[optB86b-vdW] 6R-tantalum disulfide, point defect Cd_Ta (site 2 of 2), 1 of 8 replaced (remark: doubtful: it includes the strain energy of another functional's geometry): energy of substitution = 4.10 eV
[LDA] Sr2Cu in I4/mcm, point defect Ni_Cu, 1 of 8 replaced: energy of substitution = 0.23 eV
[r2SCAN] scandium bromide (ScBr3), point defect Te_Br in a sheet, 1 of 24 replaced: energy of substitution = 2.65 eV
[r²SCAN+rVV10] hexagonal Ga2S3 in P61, C substituting for S (site 3 of 3), 1 in 18: energy of substitution = 5.06 eV
[PET-MAD-S 1.6 (machine-learned potential)] Sc2MoGa5 in I4mm, point defect Y_Sc, 1 of 8 replaced: energy of substitution = 0.20 eV
[mBEEF] Ca4MgAg in P4/mmm, point defect Au_Ag, 1 of 4 replaced: energy of substitution = -1.07 eV
[r²SCAN+SOC] Ta2Mo3 in I4/mmm, point defect Re_Mo (14-fold site), 1 of 15 replaced: energy of substitution = -0.46 eV
[HSE06] Ca2Pt3CuGa4 in P-4m2, point defect Sc_Ca, 1 of 8 replaced: energy of substitution = 0.27 eV
[HSE06] Fe6Co3Pt4Ni3 in Cmmm, Ag substituting for Co (next to 8 Fe and 4 Pt), 1 in 6 (remark: doubtful: the cells may differ in a second way, such as a distortion that only some of them made, so their differences needn't come from the stated change): energy of substitution = 1.13 eV
[r2SCAN] Ba4ScPb3O12 in Im-3m, point defect As_Pb, 1 of 6 replaced: energy of substitution = -3.09 eV
[MACE-MPA-0 (machine-learned potential)] Fe5Si3 in P63/mcm, Mo substituting for Si, 1 in 12: energy of substitution = 2.62 eV
[LDA] InGa4Sb5 in I-4, Si substituting for Ga, 1 in 12 (remark: doubtful: it includes the strain energy of another functional's geometry): energy of substitution = 1.29 eV